First-principles data

gallium sesquitelluride [Cc]
functional: PET-OMat-S (machine-learned potential)
volume: 33.1 Å³ per atom